First-principles data

Q: What does r2SCAN+rVV10 give for a free-standing (001) slab of tetragonal (P42/nmc) HfO2 with 6 cation layers (indexing cell: 3.6 × 3.6 × 5.2 Å, surface substitution: O → 2 Cl, count on each face: 1 per 25 Å² cell) (remark: not checked against measurements; it may have no barrier to the lower form; only metastable)?
A: The average bond length d_avg in cation layer 1 from the surface (mean of both sides of the slab) is 2.181 Å, the average bond length d_avg in cation layer 2 from the surface (mean of both sides of the slab) is 2.146 Å and the average bond length d_avg in cation layer 3 from the surface (mean of both sides of the slab) is 2.154 Å.